Computed values

According to r²SCAN, monoclinic Nb2Sm4Na2K2O13 (space group C2/c) has an electron density of states mass of 13 m_e, an effective density of conduction states at 300 K of 1.2e+21 per cm³, a distance to the next conduction band of 0.00 eV, a hole mass of 3.6 m_e, a hole density of states mass of 5.5 m_e and an effective density of valence states at 300 K of 3.3e+20 per cm³.
At the r2SCAN+U level, V(PO4)(OH) (space group P-1) shows an electron density of states mass of 3.5 m_e, an effective density of conduction states at 300 K of 1.6e+20 per cm³, a distance to the next conduction band of its spin of 0.06 eV, a distance to the conduction bottom of the other spin of 0.82 eV, a hole mass of 4.4 m_e and a hole density of states mass of 3.3 m_e.
According to r²SCAN, rhombohedral Na3PO4·3H2O (space group R3) has an electron density of states mass of 0.48 m_e, an effective density of conduction states at 300 K of 8.4e+18 per cm³, a distance to the next conduction band of 4.46 eV, a hole mass of 25 m_e, a hole density of states mass of 34 m_e and an effective density of valence states at 300 K of 5e+21 per cm³.
At the r2SCAN+rVV10 level, hexagonal PI3 (space group P6_3) shows an electron density of states mass of 3.4 m_e, an effective density of conduction states at 300 K of 1.6e+20 per cm³, a distance to the next conduction band of 0.00 eV, a hole mass of 3.1 m_e, a hole density of states mass of 7.8 m_e and an effective density of valence states at 300 K of 5.5e+20 per cm³.